Compound & Space group & Case & Functional & Remark & Result \\
\hline
amorphous In-Ga-Zn oxide (In:Ga:Zn = 2:3:1) & - & O atom (bonded to 1 Ga and 3 Zn; 3.12 Å from the defect) at an O vacancy holding one H (charge +1; as H on metal; the missing O was bonded to 2 Ga and 1 Zn; nearest metals Ga at 1.7 Å, Ga at 1.7 Å, Zn at 2.6 Å, Ga at 3.5 Å and Zn at 3.5 Å) & r²SCAN & such values missed their lab check; a learned potential made the glass; includes a lasting rearrangement of the glass & quadrupole coupling C_Q of ¹⁷O 2.66 MHz; field-gradient asymmetry η 0.87 \\
baddeleyite-type HfO$_2$ & - & Sn-N pair (SnHf–NO), lowest-energy structure taken separately for each charge & HSE06 & a charge isn't stable at this strain; not checked against measurements & change in formation energy at +2% biaxial strain in the (001) plane (charge +1, Fermi level at the valence band top) -2 meV \\
amorphous In-Zn oxide (In:Zn = 1:1) & - & O atom (bonded to 4 In; 3.73 Å from the defect) at an O vacancy (charge +2; the missing O was bonded to 2 In and 2 Zn; nearest metals Zn at 2.1 Å, In at 2.3 Å, Zn at 2.5 Å, In at 3.0 Å and In at 3.6 Å) & LAK on r2SCAN geometries & such values missed their lab check; a learned potential made the glass; includes a lasting rearrangement of the glass & quadrupole coupling C_Q of ¹⁷O -2.34 MHz \\
bare β-Si3N4(10-10) & - & Cl atom (in ClH2Si; bonded to Si) of reacted SiH2Cl2 (split into ClH2Si (on N) and Cl (on Si)), coverage 0.76 per nm² & PBEsol ΔSCF on r2SCAN+rVV10 geometries & not checked against measurements; other products may be lower & core-level Cl 2p3/2 binding-energy shift (relative to Cl bonded to Si in gaseous SiH2Cl2) -1.05 eV \\
amorphous In-Ga-Zn-O (In:Ga:Zn = 1:3:2) & - & Zn atom (bonded to 5 O; 3.79 Å from the defect) at an O vacancy (charge 0; the missing O was bonded to 2 In, 1 Ga and 1 Zn; nearest metals In at 1.8 Å, Zn at 1.9 Å, In at 2.3 Å, Zn at 3.2 Å and Ga at 3.2 Å) & LAK on r2SCAN geometries & such values missed their lab check; a learned potential made the glass; includes a lasting rearrangement of the glass & quadrupole coupling C_Q of ⁶⁷Zn 28.5 MHz \\
MgSiO$_3$ in non-crystalline form & - & reaction Mg-O + H2 → Mg-H + H-O of one molecule with one Mg-O bond, reacting bond 2.02 Å, picked for a low product, attacked Mg CN(O) = 5, leaving O CN = 1 Si + 2 Mg, angles to the bond 91°/137° & PBE0-D3(BJ) on r2SCAN+rVV10 geometries & not checked against measurements; a learned potential made the glass; other bonds change too; the search is unsure in glasses with a metal; counted from a lower form of the glass & energy of the molecule beside the bond before it reacts (relative to the free gas and the empty glass) -0.03 eV \\
interstitial Ru in amorphous GeSe & - & averaged over cells with only the lowest-energy site of each counted & r2SCAN+rVV10 on r2SCAN geometries & not checked against measurements; a learned potential made the glass; charge or spin leaves the guest in some cells; an electronic state is unsure & transition level above valence band (0/-1) 0.65 eV \\
rutile TiO$_2$ & - & Co on the Ti site (CoTi), chemical potentials referenced to the elemental phases & HSE06 & a hybrid suits this metal reservoir poorly; not checked against measurements & formation energy with Fermi level in mid gap 6.08 eV; most stable charge with Fermi level in mid gap -2 e; formation energy with Fermi level at valence band top (charge +1) 7.35 eV; formation energy with Fermi level at valence band top (charge 0) 7.62 eV; formation energy with Fermi level at valence band top (charge -2) 9.50 eV \\
V(N(CH$_3$)$_2$)4 + H → V(CH$_3$NCH$_2$)(N(CH$_3$)$_2$)3 + H$_2$ (gas-phase abstraction) & - & - & ωB97X-D3(BJ) & - & C-H distance (reacting bond in the first reactant) 1.10 Å; C-H Mayer bond order (reacting bond in the first reactant) 0.94; Hirshfeld charge on the V in the first reactant 0.43 e; Hirshfeld charge on the C at the reaction site in the first reactant -0.07 e \\
4H-SiC & P63mc & Cl on C's site next to interstitial H, on the hexagonal site of C, net spin 1 μB at charge +1 and 0 μB at charge 0, in a metastable form at charge +1 & DD-r2SCAN & - & mass-weighted displacement ΔQ between the charge states (+1/0) 0.96 amu^½ Å; largest displacement of an atom between the charge states (+1/0) 0.12 Å \\
bare hexagonal La$_2$O$_3$(0001) & - & band of the Si-O stretch of O bonded to three La and Si (mixed with the symmetric N-C stretch of CH3 bonded to N; the higher in wavenumber of 2 such; one mode per cell) at the reacting site after the step SiMe3(NMe2) → SiMe3* + NMe2*, 1.2 nm² supercell & PBEsol & such values missed their lab check in r2SCAN+rVV10; the product may have lower forms & harmonic wavenumber 871 cm-1 \\
substitutional Ga on an Hf site near the amorphous HfO$_2$/amorphous InGaZnO$_4$ interface & - & distance to interface 2 = 1.7 Å, in a-HfO$_2$, O coordination number 6 & HSE06 & one site in one model; a metastable level; this method missed its lab check & transition level above valence band of amorphous InGaZnO4 (0/-1) 1.57 eV; transition level below conduction band of amorphous InGaZnO4 (0/-1) 1.06 eV; transition level above valence band of amorphous HfO2 (0/-1) 1.08 eV; transition level below conduction band of amorphous HfO2 (0/-1) 4.47 eV \\
amorphous GaZnO_x (Ga/Zn = 1/2) & - & O atom (neighbours Zn at 1.94 Å (which has 5 O), Ga at 1.96 Å (3 O), Zn at 2.02 Å (4 O), Zn at 2.13 Å (4 O); 2.02 Å from the defect) at an O vacancy holding one H (charge -1; as H on metal; the missing O was bonded to 1 Ga and 2 Zn; nearest metals Zn at 1.3 Å, Zn at 2.0 Å, Ga at 2.7 Å, Ga at 3.2 Å and Ga at 3.4 Å) & r²SCAN & such values missed their lab check; a learned potential made the glass; metals trap two of the electrons, and in HSE06 such forms are almost never as stable as charge +1 & quadrupole coupling C_Q of ¹⁷O 1.55 MHz; field-gradient asymmetry η 0.25 \\
fluorinated α-Al2O3(0001), with 5.1 terminal F and 5.1 bridging F per nm² & - & recoil ejection of O from the surface, kick along the outward normal to the O atom, which has 3 O-Al bonds to the surface and lies 2.37 Å below the highest atom, 1.37 nm² cell at 0 K & r2SCAN molecular dynamics & not checked against measurements & outward kinetic energy left to the O once it has escaped (estimated after a recoil of 13.76 eV) 0.96 eV; outward kinetic energy left to the O once it has escaped (estimated after a recoil of 14.39 eV) 2.04 eV \\
zincblende Si$_{0.5}$Ge$_{0.5}$ & F$\bar{4}$3m & S on the Si site (SSi), an ordered alloy, charge +1, spin 1/2, about Td symmetry, nucleus: Ge with 3 Si at 2.39 Å and 1 S at 2.51 Å, with the most spin, mean of 4 alike & DD-PBE0 on HSE06 geometries & the isotropic part lacks core polarization & isotropic ⁷³Ge hyperfine coupling a -15.6 MHz; axial ⁷³Ge hyperfine coupling b (A∥ = a + 2b) -5.59 MHz \\
gaseous Sc(MeCp)2(CH3) & - & - & ωB97X-D3(BJ) & - & dipole moment 1.04 D \\